First-principles data

| Crystal | Space group | System | Theory | Result |
|---|---|---|---|---|
| double perovskite Sr$_2$AlSbO$_6$ | - | +1.5% [110] uniaxial strain | LAK | hole conductivity effective mass (directional harmonic mean) 0.997 m0; elastic strain energy 2.265 meV/atom; applied uniaxial stress (σ > 0 for tension) 4.315 GPa |
| AuCuSnBi | P3m1, no. 156 | - | GGA-PBEsol | average DOS within approximately ±0.2 eV of the Fermi level 0.435 states/eV per atom; Drude plasma energy ħω_p averaged over directions 7.496 eV; ab-plane unscreened plasma frequency 7.909 eV; free-carrier plasma energy in the c direction 6.593 eV; mean ρ$_0$ × λ over crystal directions 9.726 10⁻¹⁶ Ω m²; (ρλ)_ab 8.853 10⁻¹⁶ Ω m² |